Simulation summary

- amorphous InGaZnO$_{4}$ with 6.9 OH groups/nm², Ga atom (in CH3Ga; bonded to C, and to 3 O of the surface) of the adsorbed product of the step O-H* + O-GaMe2* → (O)2GaMe* + CH4 (earlier: GaMe3 binds at O-H and loses Me as CH4), adsorbate coverage of 0.86 per nm²: r²SCAN ΔSCF on r²SCAN+rVV10 geometries (remark: its lab check passed, but had no case like this; one small patch, and a learned potential made the glass; the surface is metastable, as it has a lower form; the product may have lower forms) core-level Ga 2p3/2 binding-energy shift (relative to the substrate's own line) 0.51 eV, initial-state part of the Ga 2p3/2 shift (relative to the substrate's own line) 0.30 eV, final-state (screening) part of the Ga 2p3/2 shift (relative to the substrate's own line) 0.21 eV
- O dangling bond (backed by one Si) with added H near the interface of SiO2 on Si0.5Ge0.5(001) strained to Si, distance from interface 1 into the amorphous SiO$_{2}$: 5.5 Å: HISS (remark: one site in one model; a lower structure may be missing; the same calculation in HSE06 missed its lab check) binding energy (positive if bound) relative to a free H atom (Fermi level at the VBM of Si0.5Ge0.5) 5.04 eV, binding energy (positive if bound) relative to a free H atom (Fermi level at mid-gap of Si0.5Ge0.5) 4.55 eV, binding energy (positive if bound) relative to a free H atom (Fermi level at the CBM of Si0.5Ge0.5) 4.06 eV